Computed values

MACE-MPA-0 (machine-learned potential) run on K2MgSiS4 (I-42m) finished: c44 = 8.38 GPa, Poisson's ratio (Voigt–Reuss–Hill average) = 0.283, polycrystalline longitudinal elastic wave velocity v_l = 4.442 km/s, polycrystalline transverse sound velocity = 2.442 km/s, Debye temperature (elastic) = 280.0 K
DFT-HSE06 run on Pb2Sn3HgSe6 (Cm) (remark: doubtful) finished: m_e* = 0.21 m0
DFT-PBEsol run on PbZnSSe (P3m1) finished: calculated band gap = 1.16 eV
DFT-r2SCAN run on AuNi2Zn (I-4m2) finished: basal-plane ρ_e-ph at 300 K = 8.830 μΩ·cm, phonon contribution to the c-axis resistivity at 300 K = 6.449 μΩ·cm, electron-phonon coupling constant λ = 0.131, mean free path l_e of conduction electrons at 300 K = 13.16 nm